Simulation summary

crystal, case, functional, ground-state Bader charge of Y [e], defect-induced change in the Bader charge on yttrium [e]
bixbyite yttria, "vacancy-Ge pair (V_O–Ge_Y), charge -3, on the Y site with 6 O at 2.25 to 2.33 Å, atom: Y with 5 O at 2.26 to 2.33 Å and 1 Ge at 2.81 Å, 2.4 Å from the defect", r²SCAN, 2.06, -0.15